{"formula": "rhombohedral Hf1 N2 Sc1", "sg": "R-3m, rhombohedral", "xc": "SG4", "density of states within about 0.2 eV of the Fermi level [states/eV per atom]": 0.220, "mean Fermi velocity [10⁵ m/s]": 8.822, "Drude plasma energy (mean over directions) [eV]": 6.814, "Drude plasma energy (in the basal plane) [eV]": 6.764, "Drude plasma energy (along c) [eV]": 6.911, "resistivity times mean free path, ρλ (mean over directions) [10⁻¹⁶ Ω m²]": 10.25}
{"formula": "cubic Bi1 Cu4 Pd1", "sg": "F-43m, cubic", "xc": "hybrid DFT (HSE06)", "density of states within about 0.2 eV of the Fermi level [states/eV per atom]": 0.335}
{"formula": "ScNi2P2", "sg": "P-3m1", "xc": "DFT-PBEsol", "remark": "doubtful: the average over energy may be far from the value at the Fermi level itself, and can even change the other way", "density of states within about 0.2 eV of the Fermi level [states/eV per atom]": 0.770}
{"formula": "tetragonal As1 B5 N4", "sg": "I-4m2, tetragonal", "xc": "DFT-PBEsol", "density of states within about 0.2 eV of the Fermi level [states/eV per atom]": 0.061, "shear modulus (Hill average) [GPa]": 233.0, "Young's modulus (Hill average) [GPa]": 555.7, "elastic constant C11 [GPa]": 571.6, "elastic constant C12 [GPa]": 117.3, "elastic constant C13 [GPa]": 194.8}
{"formula": "rhombohedral C1 Ti1 V1", "sg": "R-3m, rhombohedral", "xc": "DFT-PBEsol", "density of states within about 0.2 eV of the Fermi level [states/eV per atom]": 0.754, "Drude plasma energy (mean over directions) [eV]": 3.036, "Drude plasma energy (in the basal plane) [eV]": 3.397, "Drude plasma energy (along c) [eV]": 2.136, "resistivity times mean free path, ρλ (mean over directions) [10⁻¹⁶ Ω m²]": 14.53, "resistivity times mean free path, ρλ (in the basal plane) [10⁻¹⁶ Ω m²]": 11.79}
{"formula": "trigonal Al2 La1 Si2 Y1", "sg": "P-3m1, trigonal", "xc": "LDA (VWN)", "density of states within about 0.2 eV of the Fermi level [states/eV per atom]": 0.281}
{"formula": "trigonal Ba1 S3 Y2", "sg": "P-3m1, trigonal", "xc": "SCAN", "density of states within about 0.2 eV of the Fermi level [states/eV per atom]": 0.374}
{"formula": "tetragonal Bi2 Ge1 S1", "sg": "I-42d, tetragonal", "xc": "DFT-PBEsol", "density of states within about 0.2 eV of the Fermi level [states/eV per atom]": 0.486}
{"formula": "orthorhombic As3 S1 Sc4", "sg": "Cmmm, orthorhombic", "case": "fixed Sc4As3Se cell", "xc": "MS-B86bl", "density of states within about 0.2 eV of the Fermi level [states/eV per atom]": 0.242}
{"formula": "tetragonal Co1 Mn2 Zn1", "sg": "P4mm, tetragonal", "case": "+0.75% (100) biaxial strain", "xc": "mBEEF", "density of states within about 0.2 eV of the Fermi level [states/eV per atom]": 0.768, "mean Fermi velocity [10⁵ m/s]": 2.663, "spin polarisation near the Fermi level [%]": -52.68, "largest spin moment on one atom [μB]": 3.969}
{"formula": "monoclinic Pt2 Rh1 Si1", "sg": "C2/m, monoclinic", "xc": "DFT-PBEsol", "density of states within about 0.2 eV of the Fermi level [states/eV per atom]": 0.742, "shear modulus (Hill average) [GPa]": 76.21, "Young's modulus (Hill average) [GPa]": 207.3, "Poisson's ratio (Hill average)": 0.360, "longitudinal speed of sound in a polycrystal [km/s]": 4.758, "transverse speed of sound in a polycrystal [km/s]": 2.223}
{"formula": "orthorhombic Hf1 Ni2 Ti1 W2", "sg": "Imm2, orthorhombic", "xc": "optB86b-vdW", "density of states within about 0.2 eV of the Fermi level [states/eV per atom]": 1.250}
{"formula": "tetragonal Ag1 Ba1 La2", "sg": "P4mm, tetragonal", "xc": "WC", "density of states within about 0.2 eV of the Fermi level [states/eV per atom]": 1.169, "mean Fermi velocity [10⁵ m/s]": 3.019}
{"formula": "orthorhombic Ge3 Y1", "sg": "Cmcm, orthorhombic", "xc": "v2-sregTM", "density of states within about 0.2 eV of the Fermi level [states/eV per atom]": 0.307}
{"formula": "Ti6Al2N", "sg": "P-3m1", "xc": "vdW-DF2", "density of states within about 0.2 eV of the Fermi level [states/eV per atom]": 1.122}
{"formula": "orthorhombic Sn1 Ti1 V2", "sg": "Ama2, orthorhombic", "case": "fixed TiNb2Sn cell", "xc": "DFT (LDA)", "density of states within about 0.2 eV of the Fermi level [states/eV per atom]": 1.928, "spin polarisation near the Fermi level [%]": -12.52, "largest spin moment on one atom [μB]": 0.528}
{"formula": "monoclinic P4 Ta1", "sg": "C2/c, monoclinic", "xc": "DFT-PBEsol", "density of states within about 0.2 eV of the Fermi level [states/eV per atom]": 0.368, "shear modulus (Hill average) [GPa]": 61.63, "Young's modulus (Hill average) [GPa]": 160.4, "Poisson's ratio (Hill average)": 0.301, "longitudinal speed of sound in a polycrystal [km/s]": 6.017, "transverse speed of sound in a polycrystal [km/s]": 3.210}
{"formula": "TiAlO3", "sg": "R-3", "xc": "DFT (r2SCAN)", "density of states within about 0.2 eV of the Fermi level [states/eV per atom]": 0.389, "spin polarisation near the Fermi level [%]": 100, "largest spin moment on one atom [μB]": 0.730}
{"formula": "hexagonal N2 Te1 Zr2", "sg": "P6_3/mmc, hexagonal", "xc": "revTPSS", "density of states within about 0.2 eV of the Fermi level [states/eV per atom]": 0.114}
{"formula": "orthorhombic H1 Rh1 Te2", "sg": "Pmn2_1, orthorhombic", "xc": "DFT (r2SCAN)", "density of states within about 0.2 eV of the Fermi level [states/eV per atom]": 0.244}
{"formula": "trigonal Al2 C3 Ta1", "sg": "P-3m1, trigonal", "case": "fixed Zr2TaC3 cell", "xc": "DFT (LDA)", "density of states within about 0.2 eV of the Fermi level [states/eV per atom]": 0.308}
{"formula": "hexagonal C2 In1 Nb4 S1", "sg": "P-6m2, hexagonal", "xc": "DFT-PBEsol", "density of states within about 0.2 eV of the Fermi level [states/eV per atom]": 0.386, "shear modulus (Hill average) [GPa]": 110.4, "Young's modulus (Hill average) [GPa]": 277.3, "elastic constant C11 [GPa]": 322.9, "elastic constant C12 [GPa]": 87.83, "elastic constant C13 [GPa]": 144.7}
{"formula": "MoCuAl4", "sg": "R-3m", "xc": "r2SCAN+rVV10", "density of states within about 0.2 eV of the Fermi level [states/eV per atom]": 0.452}
{"formula": "LaCuP", "sg": "P63/mmc", "case": "on the lattice of LaRhP", "xc": "DFT (r2SCAN)", "remark": "doubtful: the average over energy may be far from the value at the Fermi level itself, and can even change the other way", "density of states within about 0.2 eV of the Fermi level [states/eV per atom]": 0.758}